DFT results

According to r2SCAN+rVV10, the reaction O-H* + SiMe3(OEt) → O-SiMe2(OEt)* + CH4 (first ligand exchange) on a-SiO2 with 4.1 OH/nm² (A = 1.45 nm² per surface cell) (remark: one patch of a glass that a learned potential made) has a bond distance of the new Si-O bond in the product state of 1.68 Å.